At the HSE06 ΔSCF on r2SCAN+rVV10 geometries level, a surface O atom (bonded to 3 Ga; 2.8 Å below the surface's top heavy atom) of bare amorphous InGaZnO4 (remark: its lab check passed, but had no case like this; one small patch, and a learned potential made the glass) shows an O 1s XPS binding energy on the vacuum scale with single-line experimental calibration of 536.00 eV and a ΔBE(O 1s) vs. the substrate peak of -0.05 eV.
At the rev-vdW-DF2 level, N(CH3)2 adsorbed on Al/Ir-terminated IrAl(110) shows an adsorbate net charge from Bader charge analysis of -0.59 e, a ΔΦ_ads at an area of 1.02 nm² per adsorbate of -0.68 eV and a highest harmonic vibrational frequency of the adsorbate of 2972 cm-1.
According to r2SCAN-D4//PBE0-D3(BJ), the gas-phase reaction Si(CF3)(NMe2)3 → Si(NMe2)3 + CF3 has an enthalpy of bond dissociation at 298 K of 353.6 kJ/mol.
At the HSE06 level, an O atom (bonded to 1 N at 1.49 Å, 1 Ga at 1.91 Å and 1 Zn at 2.19 Å; bonded to the added N; 6.0 Å into the amorphous InGa3Zn2O8 from the interface) at an O vacancy with added N (charge +1; 6.7 Å into the amorphous InGa3Zn2O8 from the interface) in a stack of HfO₂ on InGa₃Zn₂O₈ (both amorphous) (remark: one small model of the interface; includes a wider rearrangement of the stack) shows a ground-state IAO charge of O of -0.55 e.